Calculated properties

At the DFT (PBEsol) level, Zn4Te3S (space group P-43m) (remark: doubtful) shows a static dielectric constant of 11.4.
At the DFT (PBE) level, La3LuO6(11-20) surface (space group P3m1) (5.8 Å film) shows an ionization potential of 3.83 eV.